Simulation summary

AFQMC on cohesion (with the RPA's size correction) gives CuCd2InS4 (space group I-42m, tetragonal) a cohesive energy by AFQMC of 3.30 eV per atom and a share of the cohesive energy that comes from correlation of 42 %. AFQMC on cohesion (with the RPA's size correction) gives elpasolite Rb2NaInF6 a cohesive energy by AFQMC of 4.054 eV per atom and a share of the cohesive energy that comes from correlation of 29 %. AFQMC on cohesion (with the RPA's size correction) gives spinel CdAl2O4 (space group Fd-3m) a cohesive energy by AFQMC of 5.518 eV per atom and a share of the cohesive energy that comes from correlation of 34 %. AFQMC on cohesion (with the RPA's size correction) predicts that CsCu2P (space group I41/amd) has a cohesive energy by AFQMC of 3.107 eV per atom and a share of the cohesive energy that comes from correlation of 60 %.